The reaction GaMe3 → GaMe2* + Me* (GaMe3 = trimethylgallium) at a full inhibitor layer of aniline (bound by aniline → C6H6N* + ½ H2; 2.6 per nm²), less one molecule per cell, on Mo(110) (clean surface) (1.54 nm² cell) was studied in r²SCAN+rVV10 (remark: not checked against measurements), where its energy change of reaction from isolated reactants to adsorbed products equals -2.41 eV. Hf-site Sc in monoclinic hafnium oxide (charge 0, spin 1/2, about C1 symmetry, nucleus: Hf with 7 O at 2.03 to 2.21 Å, 2.14 Å from the atom with the most spin) was studied in HSE (remark: a lower, rearranged state exists; the isotropic part lacks core polarization), where its smallest-magnitude principal value of the ¹⁷⁷Hf hyperfine tensor equals -17.6 MHz, its ¹⁷⁷Hf A-tensor eigenvalue of intermediate magnitude equals -18.7 MHz and its largest-magnitude principal value of the ¹⁷⁷Hf hyperfine tensor equals -20.5 MHz. a-Al-Sn-Zn-O with an Al:Sn:Zn atomic ratio of 1:2:4 was studied in r²SCAN (remark: a learned potential made the glass; not checked against measurements), where its fraction of Sn atoms with coordination number 5 equals 29 %, its fraction of Sn atoms with coordination number 6 equals 70 % and its fraction of Sn atoms with coordination number 7 equals 1 %. Within RPBE-D3//r²SCAN+rVV10, tBuNHNH2 adsorbed on α-cristobalite SiO2(101) with 4.9 single silanols per nm² (coverage 0.61 per nm², intact) (remark: the same calculation in r2SCAN+rVV10 missed its lab check) is found to have a binding energy to the surface (negative if bound) of -0.97 eV.